Formula, Space group, Method, Remark, Result, measured
cubic Be2Zn, "Fd-3m, cubic", r2SCAN, -, formation energy per atom 0.04 eV per atom, -
hexagonal InGa5O3N4, "P63/mmc, hexagonal", HSE06, -, theoretical direct band gap 2.21 eV; ρ_calc 6.31 g/cm^3, -
monoclinic Na2GaIO6, "P21/c, monoclinic", DD-r2SCANH with spin-orbit coupling, -, theoretical band gap 4.03 eV, -
Mg15NiSi16As32, P2, r2SCAN, -, shear elastic modulus 32 GPa; elastic modulus 84 GPa, -
Rh2HfGa, I4/mmm, r2SCAN, -, formation energy per atom -0.98 eV per atom, -
triclinic Na4Mg5Al2SiP8, "P1, triclinic", HSEsol, -, formation energy per atom -0.67 eV per atom, -
tetragonal ZnTaReON3 (110) surface, "P-4m2, tetragonal", r2SCAN, -, ionisation energy 3.93 eV, -
trigonal SrCaNi3, "P-3m1, trigonal", r2SCAN+rVV10, the magnetic order is undecided, magnetic moment per atom 0.10 μB/atom, -
MgTi4C3N2, R-3m, PBEsol, -, ρ_calc 4.73 g/cm^3; ΔE vs. competing phases 48 meV per atom; N(EF) 0.12 per eV per atom, -
CsSn15Te15I, P1, r2SCAN, -, theoretical band gap 0.58 eV, -
hexagonal PrNi5, "P6/mmm, hexagonal", r2SCAN, -, ρ_calc 8.67 g/cm^3; ΔE vs. competing phases -35 meV per atom; N(EF) 0.72 per eV per atom, "density 8.55 g/cm³ (CaCu5 type, X-ray density from lattice constants)"
orthorhombic BaInI3, "Pnma, orthorhombic", an estimate of Ce³⁺'s light (r2SCAN+U ΔSCF and a learned potential's force constants), -, estimated Stokes shift for trivalent cerium 0.13 eV; estimated FWHM of each of the two Ce³⁺ emission bands at 300 K 139 meV, -